Computed values

* a bilayer of boron phosphide on WSSe (S-W-Se from the bottom) midway between AbA Ba and AbA Cb stacking, sites lettered from the bottom, anions in capitals, strained to a common lattice: r2SCAN+rVV10 (remark: not checked against measurements) energy relative to AbA Ba stacking -3.39 meV per unit cell, interlayer spacing between the facing atomic planes 3.621 Å, electrostatic potential step (vacuum above minus below) 797.4 mV